Calculated properties

compound & case & method & remark & result \\
\hline
acid ionization of [Ru(C$_{2}$H$_{3}$N$_{3}$)$_{2}$(H$_{2}$O)$_{4}$]³⁺ in water to H⁺ and the conjugate base [Ru(C$_{2}$H$_{3}$N$_{3}$)$_{2}$(OH)(H$_{2}$O)$_{3}$]²⁺ & ligand, in any protonation state: 1,2,4-triazole & ωB97M-V/C-PCM//B3LYP-D4 with no outer waters and a literature proton hydration energy & the same calculation in ωB97M-V/SMD missed its lab check & pKa (25 °C) -10.4 \\
reaction [Hg(C$_{3}$H$_{3}$O$_{4}$)(H$_{2}$O)$_{4}$]⁺ ⇌ [Hg(C$_{3}$H$_{3}$O$_{4}$)(OH)(H$_{2}$O)$_{2}$] + H$_{2}$O + H⁺ in aqueous solution & ligand, in any protonation state: malonate & LC-ωPBE-D3(BJ)/SMD//B3LYP-D4 with no outer waters and a literature proton hydration energy & the same calculation in ωB97M-V/SMD missed its lab check; the method's mean absolute error on like measurements is 4.1 log units & pKa (25 °C) -1.1 \\
ionization equilibrium [Ru(C$_{2}$O$_{4}$)$_{2}$(H$_{2}$O)$_{2}$]⁻ ⇌ H⁺ + [Ru(C$_{2}$O$_{4}$)$_{2}$(OH)(H$_{2}$O)]²⁻ in water & ligand, in any protonation state: oxalate & r2SCAN-D4/SMD//B3LYP-D4 with no outer waters and a literature proton hydration energy & the same calculation in ωB97M-V/SMD missed its lab check; the method's mean absolute error on like measurements is 4.0 log units & pKa (25 °C) 4.0 \\
ionization equilibrium [TaO(C$_{3}$H$_{2}$O$_{4}$)(OH)$_{2}$(H$_{2}$O)]⁻ ⇌ H⁺ + [TaO(C$_{3}$H$_{2}$O$_{4}$)(OH)$_{3}$]²⁻ in water & ligand, in any protonation state: malonate & PBE0-D3(BJ)/SMD//B3LYP-D4 with no outer waters and a literature proton hydration energy & the same calculation in ωB97M-V/SMD missed its lab check; the method's mean absolute error on like measurements is 4.1 log units & pKa (25 °C) 9.5 \\
the aqueous equilibrium [Ba(C4H5O6)(H2O)8]⁺ ⇌ [Ba(C4H4O6)(H2O)6] + 2 H2O + H⁺ & ligand, in any protonation state: L-tartrate & PBE0-D3(BJ)/SMD//B3LYP-D4 with no outer waters and a literature proton hydration energy & the same calculation in ωB97M-V/SMD missed its lab check; the method's mean absolute error on like measurements is 4.1 log units & pKa (25 °C) 3.4 \\
reaction [Y(C$_{6}$H$_{5}$O$_{2}$)(H$_{2}$O)$_{6}$]²⁺ + H$_{2}$O = [Y(C$_{6}$H$_{4}$O$_{2}$)(H$_{2}$O)$_{7}$]⁺ + H⁺ in water & ligand, in any protonation state: catecholate & ωB97M-V/SMD//B3LYP-D4 with no outer waters and a literature proton hydration energy & this method missed its lab check; the method's mean absolute error on like measurements is 4.1 log units & pKa (25 °C) 7.1; standard reaction Gibbs energy at 25 °C 40.3 kJ/mol \\
the aqueous equilibrium [Pb(C2HO4)(H2O)2]⁺ ⇌ [Pb(C2O4)(H2O)2] + H⁺ & ligand, in any protonation state: oxalate & ωB97M-V/SMD//B3LYP-D4 with no outer waters and a literature proton hydration energy & this method missed its lab check; the method's mean absolute error on like measurements is 4.1 log units & pKa (25 °C) -2.2; standard reaction Gibbs energy at 25 °C -12.6 kJ/mol \\
the aqueous equilibrium [B(C2H4NO2)(OH)2] + H2O ⇌ [B(C2H4NO2)(OH)3]⁻ + H⁺ & ligand, in any protonation state: glycinate & ωB97M-V/C-PCM//B3LYP-D4 with no outer waters and a literature proton hydration energy & the same calculation in ωB97M-V/SMD missed its lab check & pKa (25 °C) 12.9 \\
acid ionization [Cd(C$_{2}$H$_{6}$O$_{7}$P$_{2}$)(H$_{2}$O)$_{4}$](aq) ⇌ H⁺(aq) + [Cd(C$_{2}$H$_{5}$O$_{7}$P$_{2}$)(H$_{2}$O)$_{4}$]⁻(aq) & ligand, in any protonation state: 1-hydroxyethane-1,1-diphosphonate & r2SCAN-D4/SMD//B3LYP-D4 with 12 explicit outer waters & the same calculation in ωB97M-V/SMD missed its lab check; the method's mean absolute error on like measurements is 2.6 log units & pKa (25 °C) 4.7 \\
acid dissociation [Zr(C$_{4}$H$_{4}$O$_{6}$)(H$_{2}$O)$_{6}$]²⁺ ⇌ [Zr(C$_{4}$H$_{4}$O$_{6}$)(OH)(H$_{2}$O)$_{4}$]⁺ + H$_{2}$O + H⁺ in water & ligand, in any protonation state: L-tartrate & ωB97M-V/C-PCM//B3LYP-D4 with no outer waters and a literature proton hydration energy & the same calculation in ωB97M-V/SMD missed its lab check & pKa (25 °C) -5.8 \\
aqueous equilibrium [Cu(C10H13N2O8)(H2O)]²⁻ ⇌ [Cu(C10H12N2O8)(H2O)]³⁻ + H⁺ & ligand, in any protonation state: ethylenediaminetetraacetate & r2SCAN-D4/SMD//B3LYP-D4 with 12 explicit outer waters & the same calculation in ωB97M-V/SMD missed its lab check; the method's mean absolute error on like measurements is 2.6 log units & pKa (25 °C) 9.8 \\
ionization equilibrium [Te(C$_{4}$H$_{3}$O$_{6}$)(OH)$_{4}$]⁻ ⇌ H⁺ + [Te(C$_{4}$H$_{2}$O$_{6}$)(OH)$_{4}$]²⁻ in water & ligand, in any protonation state: L-tartrate & LC-ωPBE-D3(BJ)/SMD//B3LYP-D4 with no outer waters and a literature proton hydration energy & the same calculation in ωB97M-V/SMD missed its lab check; the method's mean absolute error on like measurements is 4.1 log units & pKa (25 °C) 3.9 \\
solution-phase equilibrium [Cd(C$_{2}$H$_{4}$NO$_{2}$)(H$_{2}$O)$_{4}$]⁺ ⇄ [Cd(C$_{2}$H$_{4}$NO$_{2}$)(OH)(H$_{2}$O)$_{3}$] + H⁺ (solvent: water) & ligand, in any protonation state: glycinate & PBE0-D3(BJ)/SMD//B3LYP-D4 with 12 explicit outer waters & the same calculation in ωB97M-V/SMD missed its lab check; the method's mean absolute error on like measurements is 2.2 log units & pKa (25 °C) 10.6 \\
reaction [Cr(C$_{3}$H$_{3}$O$_{4}$)(H$_{2}$O)$_{4}$]²⁺ ⇌ [Cr(C$_{3}$H$_{2}$O$_{4}$)(H$_{2}$O)$_{4}$]⁺ + H⁺ in aqueous solution & ligand, in any protonation state: malonate & ωB97M-V/SMD//B3LYP-D4 with no outer waters and a literature proton hydration energy & this method missed its lab check; the method's mean absolute error on like measurements is 4.1 log units & pKa (25 °C) -7.4; standard reaction Gibbs energy at 25 °C -42.1 kJ/mol \\
loss of H⁺ from [Ca(C$_{6}$H$_{5}$O$_{2}$)(H$_{2}$O)$_{5}$]⁺ with uptake of H$_{2}$O, giving neutral [Ca(C$_{6}$H$_{4}$O$_{2}$)(H$_{2}$O)$_{6}$] in aqueous solution & ligand, in any protonation state: catecholate & ωB97M-V/SMD//B3LYP-D4 with 12 explicit outer waters & this method missed its lab check; the method's mean absolute error on like measurements is 1.6 log units & pKa (25 °C) 9.6; standard reaction Gibbs energy at 25 °C 54.9 kJ/mol \\
acid ionization [Ag(C$_{5}$H$_{7}$O$_{2}$)(H$_{2}$O)](aq) ⇌ H⁺(aq) + [Ag(C$_{5}$H$_{7}$O$_{2}$)(OH)]⁻(aq) & ligand, in any protonation state: acetylacetonate & LC-ωPBE-D3(BJ)/SMD//B3LYP-D4 with no outer waters and a literature proton hydration energy & the same calculation in ωB97M-V/SMD missed its lab check; the method's mean absolute error on like measurements is 4.1 log units & pKa (25 °C) 13.5 \\
aqueous hydrolysis step [TeO(C$_{2}$O$_{4}$)(OH)$_{3}$]⁻ + H$_{2}$O → [TeO(C$_{2}$O$_{4}$)(OH)$_{4}$]²⁻ + H⁺ & ligand, in any protonation state: oxalate & LC-ωPBE-D3(BJ)/SMD//B3LYP-D4 with no outer waters and a literature proton hydration energy & the same calculation in ωB97M-V/SMD missed its lab check; the method's mean absolute error on like measurements is 4.1 log units & pKa (25 °C) 10.6 \\
reaction [Au(HSO$_{4}$)(H$_{2}$O)$_{3}$]²⁺ ⇌ [Au(HSO$_{4}$)(OH)(H$_{2}$O)$_{2}$]⁺ + H⁺ in aqueous solution & ligand, in any protonation state: sulfate & ωB97M-V/C-PCM//B3LYP-D4 with no outer waters and a literature proton hydration energy & the same calculation in ωB97M-V/SMD missed its lab check & pKa (25 °C) -25.2 \\
solution-phase equilibrium [Cd(CH$_{2}$N$_{5}$)(H$_{2}$O)$_{5}$]⁺ ⇄ [Cd(CH$_{2}$N$_{5}$)(OH)(H$_{2}$O)$_{4}$] + H⁺ (solvent: water) & ligand, in any protonation state: 5-aminotetrazolate & r2SCAN-D4/SMD//B3LYP-D4 with 12 explicit outer waters & the same calculation in ωB97M-V/SMD missed its lab check; the method's mean absolute error on like measurements is 2.6 log units & pKa (25 °C) 6.2 \\
ionization equilibrium [AsO$_{2}$(C$_{2}$H$_{3}$O$_{2}$)(OH)]⁻ ⇌ H⁺ + [AsO$_{3}$(C$_{2}$H$_{3}$O$_{2}$)]²⁻ in water & ligand, in any protonation state: acetate & ωB97M-V/SMD//B3LYP-D4 with no outer waters and a literature proton hydration energy & this method missed its lab check; the method's mean absolute error on like measurements is 4.1 log units & pKa (25 °C) 11.2; standard reaction Gibbs energy at 25 °C 64.1 kJ/mol \\
reaction [Ru(C$_{3}$H$_{2}$O$_{4}$)(H$_{2}$O)$_{4}$] + H$_{2}$O ⇌ [Ru(C$_{3}$H$_{2}$O$_{4}$)(OH)(H$_{2}$O)$_{4}$]⁻ + H⁺ in aqueous solution & ligand, in any protonation state: malonate & DLPNO-CCSD(T)/CBS//B3LYP-D4 plus ωB97M-V/SMD solvation with no outer waters and a literature proton hydration energy & the same calculation in ωB97M-V/SMD missed its lab check; the method's mean absolute error on like measurements is 4.4 log units & pKa (25 °C) 18.8 \\
loss of one H⁺ and 3 H$_{2}$O from [Bi(C$_{5}$H$_{7}$O$_{2}$)(H$_{2}$O)$_{6}$]²⁺ to give [Bi(C$_{5}$H$_{7}$O$_{2}$)(OH)(H$_{2}$O)$_{2}$]⁺ in aqueous solution & ligand, in any protonation state: acetylacetonate & PBE0-D3(BJ)/SMD//B3LYP-D4 with no outer waters and a literature proton hydration energy & the same calculation in ωB97M-V/SMD missed its lab check; the method's mean absolute error on like measurements is 4.1 log units & pKa (25 °C) -0.8 \\
the aqueous equilibrium [Bi(C2O4)(H2O)6]⁺ ⇌ [Bi(C2O4)(OH)(H2O)3] + 2 H2O + H⁺ & ligand, in any protonation state: oxalate & ωB97M-V/SMD//B3LYP-D4 with 12 explicit outer waters & this method missed its lab check; the method's mean absolute error on like measurements is 1.6 log units & pKa (25 °C) 6.3; standard reaction Gibbs energy at 25 °C 35.7 kJ/mol \\
loss of H⁺ and H$_{2}$O from aqueous [As(C$_{6}$H$_{4}$O$_{2}$)(OH)$_{4}$]⁻ to give [AsO$_{3}$(C$_{6}$H$_{5}$O$_{2}$)]²⁻ & ligand, in any protonation state: catecholate & r2SCAN-D4/SMD//B3LYP-D4 with no outer waters and a literature proton hydration energy & the same calculation in ωB97M-V/SMD missed its lab check; the method's mean absolute error on like measurements is 4.0 log units & pKa (25 °C) 14.2 \\
the aqueous equilibrium [Ru(C6H4O2)2(H2O)2]⁻ ⇌ [Ru(C6H4O2)2(OH)(H2O)]²⁻ + H⁺ & ligand, in any protonation state: catecholate & ωB97M-V/SMD//B3LYP-D4 with no outer waters and a literature proton hydration energy & this method missed its lab check; the method's mean absolute error on like measurements is 4.1 log units & pKa (25 °C) 9.9; standard reaction Gibbs energy at 25 °C 56.7 kJ/mol \\
the aqueous equilibrium [GeCl(H2O)2]⁺ + H2O ⇌ [GeCl(OH)(H2O)2] + H⁺ & - & ωB97M-V/C-PCM//B3LYP-D4 with no outer waters and a literature proton hydration energy & the same calculation in ωB97M-V/SMD missed its lab check & pKa (25 °C) -9.2 \\
acid ionization [Hf(C$_{2}$H$_{4}$NO$_{2}$)$_{2}$(OH)$_{2}$(H$_{2}$O)](aq) ⇌ H⁺(aq) + [Hf(C$_{2}$H$_{4}$NO$_{2}$)$_{2}$(OH)$_{3}$]⁻(aq) & ligand, in any protonation state: glycinate & ωB97M-V/C-PCM//B3LYP-D4 with no outer waters and a literature proton hydration energy & the same calculation in ωB97M-V/SMD missed its lab check & pKa (25 °C) 4.6 \\
acid ionization [As(C$_{2}$H$_{3}$O$_{2}$)(OH)$_{2}$](aq) ⇌ H⁺(aq) + [AsO(C$_{2}$H$_{3}$O$_{2}$)(OH)]⁻(aq) & ligand, in any protonation state: acetate & r2SCAN-D4/SMD//B3LYP-D4 with 12 explicit outer waters & the same calculation in ωB97M-V/SMD missed its lab check; the method's mean absolute error on like measurements is 2.6 log units & pKa (25 °C) 6.5 \\
the aqueous equilibrium [Bi(C4H5O6)(H2O)7]²⁺ ⇌ [Bi(C4H4O6)(H2O)5]⁺ + 2 H2O + H⁺ & ligand, in any protonation state: L-tartrate & PBE0-D3(BJ)/SMD//B3LYP-D4 with no outer waters and a literature proton hydration energy & the same calculation in ωB97M-V/SMD missed its lab check; the method's mean absolute error on like measurements is 4.1 log units & pKa (25 °C) -3.3 \\